Simulation summary

B2 RuTi (space group Pm3̄m), r2SCAN structure by LAK + Boltzmann transport with a constant mean free path (remark: the same calculation in r2SCAN missed its lab check) -> n_H(295 K) from the magnitude of the mean Hall coefficient 2.54 ×10²² cm⁻³, μ_H(295 K) per nm of mean free path 1.38 cm²/(V s)
C15 TaV2 (space group Fd-3m), r2SCAN structure by PBEsol + Boltzmann transport with a constant mean free path (remark: the same calculation in r2SCAN missed its lab check) -> n_H(295 K) from the magnitude of the mean Hall coefficient 2.22 ×10²² cm⁻³, μ_H(295 K) per nm of mean free path 3.12 cm²/(V s)
Pd3Bi2S2 (space group C2/m), r2SCAN structure, axes c < b < a by r2SCAN + Boltzmann transport with a constant mean free path (remark: this method missed its lab check; the bands' parts of the mean Hall coefficient nearly cancel, so unequal scattering could change even its sign; so anisotropic that a polycrystal's value can lie far from the mean) -> n_H(295 K) from the magnitude of the mean Hall coefficient 4.57 ×10²² cm⁻³, μ_H(295 K) per nm of mean free path 0.555 cm²/(V s)
Mg3In (space group P63/mmc), r2SCAN structure by PBEsol + Boltzmann transport with a constant mean free path (remark: the same calculation in r2SCAN missed its lab check; the mean Hall coefficient's sign depends on the scattering that is assumed) -> n_H(295 K) from the magnitude of the mean Hall coefficient 3.27 ×10²² cm⁻³, μ_H(295 K) per nm of mean free path 1.89 cm²/(V s)
anti-rutile Ti₂N, r2SCAN structure by LAK + Boltzmann transport with a constant mean free path (remark: the same calculation in r2SCAN missed its lab check; so anisotropic that a polycrystal's value can lie far from the mean) -> n_H(295 K) from the magnitude of the mean Hall coefficient 2.50 ×10²² cm⁻³, μ_H(295 K) per nm of mean free path 1.94 cm²/(V s)
Cu₂TlSe₂ (space group I4/mmm), r2SCAN structure by LAK + Boltzmann transport with a constant mean free path (remark: the same calculation in r2SCAN missed its lab check; so anisotropic that a polycrystal's value can lie far from the mean) -> n_H(295 K) from the magnitude of the mean Hall coefficient 2.42 ×10²² cm⁻³, μ_H(295 K) per nm of mean free path 1.11 cm²/(V s)
hcp Tl, r2SCAN structure by r2SCAN with spin–orbit coupling + Boltzmann transport with a constant mean free path (remark: the same calculation in r2SCAN missed its lab check) -> n_H(295 K) from the magnitude of the mean Hall coefficient 16.2 ×10²² cm⁻³, μ_H(295 K) per nm of mean free path 0.297 cm²/(V s)
Pd₂YSi (space group Pnma), r2SCAN structure, axes c < b < a by LAK + Boltzmann transport with a constant mean free path (remark: the same calculation in r2SCAN missed its lab check; so anisotropic that a polycrystal's value can lie far from the mean) -> n_H(295 K) from the magnitude of the mean Hall coefficient 3.31 ×10²² cm⁻³, μ_H(295 K) per nm of mean free path 0.657 cm²/(V s)
Al₃Ru₂ (space group I4/mmm), r2SCAN structure by r2SCAN + Boltzmann transport with a constant mean free path (remark: this method missed its lab check; so anisotropic that a polycrystal's value can lie far from the mean) -> n_H(295 K) from the magnitude of the mean Hall coefficient 1.95 ×10²² cm⁻³, μ_H(295 K) per nm of mean free path 1.89 cm²/(V s)
CaMg2 (space group P63/mmc), r2SCAN structure by HSE06 + Boltzmann transport with a constant mean free path (remark: the same calculation in r2SCAN missed its lab check) -> n_H(295 K) from the magnitude of the mean Hall coefficient 2.04 ×10²² cm⁻³, μ_H(295 K) per nm of mean free path 1.82 cm²/(V s)
SnSrP (space group P4/nmm), r2SCAN structure by r2SCAN + Boltzmann transport with a constant mean free path (remark: this method missed its lab check; without dispersion, so weakly bound layers or chains may lie too far apart; so anisotropic that a polycrystal's value can lie far from the mean) -> n_H(295 K) from the magnitude of the mean Hall coefficient 3.27 ×10²² cm⁻³, μ_H(295 K) per nm of mean free path 0.721 cm²/(V s)
CdPd₅Se (space group P4/mmm), r2SCAN structure by r2SCAN + Boltzmann transport with a constant mean free path (remark: this method missed its lab check; the bands' parts of the mean Hall coefficient nearly cancel, so unequal scattering could change even its sign) -> n_H(295 K) from the magnitude of the mean Hall coefficient 5.96 ×10²² cm⁻³, μ_H(295 K) per nm of mean free path 0.430 cm²/(V s)
Sn₂Cu₂La (space group P4/nmm), r2SCAN structure by HSE06 + Boltzmann transport with a constant mean free path (remark: the same calculation in r2SCAN missed its lab check) -> n_H(295 K) from the magnitude of the mean Hall coefficient 1.21 ×10²² cm⁻³, μ_H(295 K) per nm of mean free path 2.85 cm²/(V s)
skutterudite Ru₄LaP₁₂, r2SCAN structure by r2SCAN + Boltzmann transport with a constant mean free path (remark: this method missed its lab check) -> n_H(295 K) from the magnitude of the mean Hall coefficient 3.17 ×10²² cm⁻³, μ_H(295 K) per nm of mean free path 0.389 cm²/(V s)
ZrAl3-type TlPd₃, r2SCAN structure by HSE06 + Boltzmann transport with a constant mean free path (remark: the same calculation in r2SCAN missed its lab check) -> n_H(295 K) from the magnitude of the mean Hall coefficient 0.474 ×10²² cm⁻³, μ_H(295 K) per nm of mean free path 3.72 cm²/(V s)
rock-salt NbC (space group Fm-3m), r2SCAN structure by r2SCAN + Boltzmann transport with a constant mean free path (remark: this method missed its lab check) -> n_H(295 K) from the magnitude of the mean Hall coefficient 6.86 ×10²² cm⁻³, μ_H(295 K) per nm of mean free path 1.27 cm²/(V s)
Ni₃Y₂Si₅ (space group Ibam), r2SCAN structure, axes c < a < b by HSE06 + Boltzmann transport with a constant mean free path (remark: the same calculation in r2SCAN missed its lab check) -> n_H(295 K) from the magnitude of the mean Hall coefficient 0.776 ×10²² cm⁻³, μ_H(295 K) per nm of mean free path 3.40 cm²/(V s)
RhSn2 (space group I4/mcm), r2SCAN structure by r2SCAN + Boltzmann transport with a constant mean free path (remark: this method missed its lab check; the bands' parts of the mean Hall coefficient nearly cancel, so unequal scattering could change even its sign) -> n_H(295 K) from the magnitude of the mean Hall coefficient 3.36 ×10²² cm⁻³, μ_H(295 K) per nm of mean free path 1.23 cm²/(V s)
RuLaGe (space group P4/nmm), r2SCAN structure by PBEsol + Boltzmann transport with a constant mean free path (remark: the same calculation in r2SCAN missed its lab check) -> n_H(295 K) from the magnitude of the mean Hall coefficient 3.30 ×10²² cm⁻³, μ_H(295 K) per nm of mean free path 1.19 cm²/(V s)
Cu₂YSi₂ (space group I4/mmm), r2SCAN structure by LAK + Boltzmann transport with a constant mean free path (remark: the same calculation in r2SCAN missed its lab check) -> n_H(295 K) from the magnitude of the mean Hall coefficient 1.82 ×10²² cm⁻³, μ_H(295 K) per nm of mean free path 2.08 cm²/(V s)
SrNiSi3 (space group I4mm), r2SCAN structure by PBEsol + Boltzmann transport with a constant mean free path (remark: the same calculation in r2SCAN missed its lab check) -> n_H(295 K) from the magnitude of the mean Hall coefficient 4.48 ×10²² cm⁻³, μ_H(295 K) per nm of mean free path 0.937 cm²/(V s)
Sn₄NiLu (space group Cmmm), r2SCAN structure, axes a < c < b by r2SCAN + Boltzmann transport with a constant mean free path (remark: this method missed its lab check; the bands' parts of the mean Hall coefficient nearly cancel, so unequal scattering could change even its sign; so anisotropic that a polycrystal's value can lie far from the mean) -> n_H(295 K) from the magnitude of the mean Hall coefficient 2.56 ×10²² cm⁻³, μ_H(295 K) per nm of mean free path 1.24 cm²/(V s)
PdAl (space group P213), r2SCAN structure by LAK + Boltzmann transport with a constant mean free path (remark: the same calculation in r2SCAN missed its lab check) -> n_H(295 K) from the magnitude of the mean Hall coefficient 0.922 ×10²² cm⁻³, μ_H(295 K) per nm of mean free path 3.75 cm²/(V s)
PtBaGe₃ (space group I4mm), r2SCAN structure by HSE06 + Boltzmann transport with a constant mean free path (remark: the same calculation in r2SCAN missed its lab check) -> n_H(295 K) from the magnitude of the mean Hall coefficient 4.46 ×10²² cm⁻³, μ_H(295 K) per nm of mean free path 0.778 cm²/(V s)